Q: What does DFT-r2SCAN give for an O atom (bonded to 1 In and 2 Ga; 3.55 Å from the defect) at interstitial H (charge +1; as a hydroxyl; nearest metals Ga at 2.4 Å, Ga at 2.5 Å, Ga at 3.2 Å, Ga at 3.2 Å and In at 3.5 Å) in amorphous indium gallium zinc oxide with an atomic ratio of In:Ga:Zn = 2:3:1 (remark: not checked against measurements; a learned potential made the glass; includes a lasting rearrangement of the glass; without the cell's charged background, about 0.2 eV higher per unit of positive charge; with the core hole its sign may differ)?
A: The O 1s binding energy shift in the initial-state approximation, relative to the O mean in the pristine film is 0.46 eV and the defect-induced initial-state shift in the O 1s binding energy of the same atom is 0.12 eV.